Computed values

At the rev-vdW-DF2 level, Co(CH<sub>3</sub>CH(CH<sub>2</sub>)NC(CH<sub>3</sub>)NCH(CH<sub>3</sub>)CH<sub>3</sub>)/Co(0001) (remark: this method missed its lab check) shows a formation energy ΔE<sub>f</sub> with respect to solid cobalt and gaseous CH<sub>4</sub>, NH<sub>3</sub> and H<sub>2</sub> of 6.74 eV.
According to HSE06, defect complex of an oxygen vacancy and an added nitrogen atom near the a-Al<sub>2</sub>O<sub>3</sub>/a-InGaZnO<sub>4</sub> heterointerface (0.7 Å into the a-InGaZnO<sub>4</sub> from interface 2) (remark: one site in one model; the glass itself may hold the carrier; this method missed its lab check) has an E(+1/0) − E<sub>V</sub>, with E<sub>V</sub> of amorphous InGaZnO<sub>4</sub> of 2.15 eV and an E(0/-1) − E<sub>V</sub>, with E<sub>V</sub> of amorphous InGaZnO<sub>4</sub> of 2.26 eV.
At the ωB97M-V//ωB97X-D3(BJ) level, gaseous MoCl4(PMe3)2⁻ (quartet, anion of: tetrachlorobis(trimethylphosphine)molybdenum) (remark: the doublet is spin-contaminated, so the true gap may differ much) shows a ΔE<sub>elec</sub> (doublet − quartet) of 0.54 eV.
According to r²SCAN, Pt diffusion along the Σ9 (221)[1-10] symmetric tilt grain boundary in fcc Cu (remark: this method missed its lab check) has an activation energy Q for diffusion parallel to [1-10], incl. any defect formation of 1.12 eV and an activation energy Q for diffusion parallel to [11-4], incl. any defect formation of 1.12 eV.
According to DD-RSH-CAM, interstitial Ta in wurtzite AlN in P63mc (remark: the guest may have taken a host atom's site) has a shortest Ta–N separation, defect charge +4 of 1.96 angstrom.
According to HSE06 on r²SCAN geometries, substitutional N on the C site at the Si core of the basal 30° Shockley partial dislocation in SiC (silicon carbide) in P6<sub>3</sub>mc (4H polytype, Burgers vector 1/3⟨1-100⟩, line along ⟨11-20⟩, glide plane (0001), core structure: glide set, with its core atoms paired along the line, one defect per 12.3 Å of line) (remark: not checked against measurements) has a thermodynamically stable defect charge state at the core, midgap Fermi level of 1 e and a most stable charge state in the bulk with the Fermi level at mid-gap of 1 e.
At the HSE06 on r²SCAN geometries level, an O atom (bonded to 1 In and 2 Ga; 3.48 Å from the defect) at interstitial H (charge +1; as a hydroxyl; nearest metals In at 2.7 Å, Zn at 2.8 Å, In at 2.8 Å, In at 3.1 Å and In at 3.1 Å) in amorphous InGaZnO4 (cooled at 270 K/ps) (remark: such values missed their lab check; a learned potential made the glass; includes a lasting rearrangement of the glass) shows a ¹⁷O quadrupole coupling constant (C_Q) of 6.85 MHz.
At the r²SCAN+rVV10 level, the reaction SiMe2(nBu)(NMe2) → C8H20NSi* + H* (by C-H scission, on the surface's metal atoms; SiMe2(nBu)(NMe2) = butyl(dimethylamino)dimethylsilane) on bare TiN(100) slab (A = 1.16 nm² per cell) (remark: crowded by its periodic images) shows a Bader partial charge on the reacting Ti atom in the transition-state structure of 1.84 e, a Bader partial charge on the reacting C atom in the transition-state structure of -1.11 e and a Bader partial charge on the reacting H atom in the transition-state structure of -0.20 e.
According to HISS, an O vacancy near the interface of SiO<sub>2</sub> on both polar faces of 4H-SiC (4.0 Å into the amorphous SiO2 from interface 1, the Si face, (0001), of 4H-SiC against SiO2, at a site bonded to 2 Si, Fermi level at the VBM of 4H-SiC, against O2 molecules) (remark: one site in one model; not checked against measurements) has a formation energy of the defect with charge q = +1 of 6.17 eV and a formation energy of the defect with charge q = 0 of 6.31 eV.
At the ωB97M-V/SMD//B3LYP-D4 with no outer waters level, [Pd(NH<sub>3</sub>)<sub>2</sub>(H<sub>2</sub>O)<sub>2</sub>]²⁺(aq) (sq. planar, 2S + 1 = 1) shows a Pd IAO atomic charge of 0.96 e, an average ammine ligand charge (IAO) of 0.34 e, a mean IAO charge of the aqua ligands of 0.18 e and a maximum hydrogen IAO charge of 0.449 e.
According to r²SCAN+rVV10, a bilayer of GaSe-type Ga2SSe (Se-Ga-Ga-S from the bottom) on H-MoTe2 sliding from AbA BaaB to AbA CbbC stacking (stacking listed bottom to top, anions in uppercase, layers strained to a common in-plane lattice constant) (remark: not checked against measurements) has an a-axis lattice constant of 3.600 angstrom, a biaxial strain of the H-MoTe2 layer of 1.8 %, a biaxial strain of the GaSe-type Ga2SSe (Se-Ga-Ga-S from the bottom) layer of -1.76 %, a magnitude of the electrostatic potential step across a lone GaSe-type Ga2SSe layer on this lattice of 0.215 V, a shift in the vacuum electrostatic potential step, Δ(V<sub>above</sub> − V<sub>below</sub>) of 13.4 mV and a magnitude of ΔP_2D/2 on switching (out-of-plane dipole per unit area) of 0.059 pC/m.
According to r²SCAN+rVV10, a substrate-free Hf<sub>0.5</sub>Zr<sub>0.5</sub>O<sub>2</sub> film with a thickness of 8 cation layers, cut parallel to the (011) plane of the polar Pca21 crystal (c is the polar axis, cation planes alternate between Hf and Zr, added ion pairs (H⁺ on the negative surface, OH⁻ on the positive), 1 per 1×2 cell of 75 Å²) (remark: not checked against measurements; includes the effect of the field from its faces' net charge) has a surface excess energy per unit area relative to the parent crystal and gaseous H<sub>2</sub>O at 0 K, averaged over both sides of 1.696 J m⁻² and an excess energy over the bulk monoclinic (P21/c) polymorph and free H<sub>2</sub>O molecules at 0 K of 534.5 meV per cation.